Crystal  Case  Functional  Remark  Result
bare Ru(10-10)  reaction MoCl5 → MoCl4* + Cl*, 0.92 nm² cell, gas at 10 Pa  transition-state theory on rev-vdW-DF2//r2SCAN+rVV10  this method missed its lab check on sticking probabilities; r2SCAN+rVV10's magnetism here may be an artefact  log10 kr (reverse reaction, kr in s⁻¹) at 250 °C 4.3
OH-terminated amorphous HfO2 (6.7 OH nm⁻²)  reaction O-[C3H9Si]* + GaMe3 → O-GaMe2* + [C3H9Si]Me (GaMe3 = trimethylgallium) at a full inhibitor layer of (dimethylamino)trimethylsilane (bound by SiMe3(NMe2) + H* → SiC3H9* + C2H7N; 2.5 per nm²), 1.19 nm² cell, gas at 10 Pa  transition-state theory on ωB97M-V//r2SCAN+rVV10  not checked against measurements; one patch of a glass that a learned potential made; with estimated vibrations  log10(net TOF / s⁻¹) at 150 °C, without competing reactions -23.7; log10(net TOF / s⁻¹) at 250 °C, without competing reactions -19.8; log10(net TOF / s⁻¹) at 350 °C, without competing reactions -17.1
bare Mo(110) slab  MoO2Cl2 adsorbed on a full inhibitor layer of (dimethylamino)dimethyl(3,3,3-trifluoropropyl)silane (bound by SiMe2(C2H4CF3)(NMe2) → SiC7H15NF3* + ½ H2; 2.0 per nm²), less one molecule per cell,, 1.54 nm² cell  r2SCAN+rVV10  -  shortest Mo–Mo distance between the molecule and the surface 2.48 Å; Δz of the precursor's Mo from the undisturbed layer's top heavy atom, positive above it -4.3 Å; adsorbate net charge from Bader analysis -2.58 e
clean TiN(100)  reaction [C4H7O]* + MoO2Cl2 → Cl* + [C4H7O]MoO2Cl* at a full inhibitor layer of butanal (bound by butanal → C4H7O* + ½ H2; 5.6 per nm²), 1.78 nm² cell, gas at 10 Pa  transition-state theory on r2SCAN+rVV10  not checked against measurements; from a constrained structure, not a true saddle; the top may be a constrained point on the way into the layer; with estimated vibrations  log10(net TOF / s⁻¹) at 250 °C, without competing reactions -6.6; log10(net TOF / s⁻¹) at 400 °C, without competing reactions -5.5